At the r2SCAN level, Bi3Ir4SbP4 (#1) shows a mean electron effective mass of 0.31 electron masses.

According to LDA, CsKNaAs (P-3m1) has a mean electron effective mass of 0.13 electron masses.

At the optB86b-vdW level, Mo2WS5Te (#8) shows a mean electron effective mass of 0.64 electron masses.

According to r2SCAN+D3(BJ), Ge2STeSe2 (#8) has a mean electron effective mass of 0.49 electron masses.

At the MS1 level, ordered In0.5Al0.5S (#8) shows a mean electron effective mass of 0.25 electron masses.

According to TASK, Ga7N3SbAs3 (R3) has a mean electron effective mass of 0.08 electron masses.

According to r2SCAN+D4+SOC, Fr2NaGaF6 (Fm-3m) has a mean electron effective mass of 0.42 electron masses.

According to rev-vdW-DF2, TaTlNa2Se4 (#121) has a mean electron effective mass of 1.05 electron masses.

According to AM05, Li3ClI2 (#44) has a mean electron effective mass of 0.40 electron masses.

At the vdW-DF3-opt1 level, GaB3Sb3As (#25) shows a mean electron effective mass of 0.26 electron masses.

At the PBEsol level, Sc2Ba2O5 (#12) shows a mean electron effective mass of 0.93 electron masses.

According to LDA, KCuS (P-6m2) has a mean electron effective mass of 0.15 electron masses.